Simulation summary

According to GFN1-xTB (tight binding), TiC (titanium carbide) (P63/mmc) (+2% biaxial strain in (10-10), no Poisson relaxation) has an E_strain of 11.81 meV per atom and a mean in-plane stress (negative in compression) of 7.785 GPa.

According to GGA-PBEsol, the indium aluminum nitride InAlN2 (Cm) (uniaxial strain ∥ [010]: -0.75%) has an a-axis lattice constant of 12.15 Å, a unit cell dimension b of 3.282 Å, a cell length c of 5.786 Å, a mass per unit volume of 5.526 g/cc, an average distance from each atom to its closest neighbor of 1.957 Å and a minimum first-shell coordination distance d_min of Al of 1.868 Å.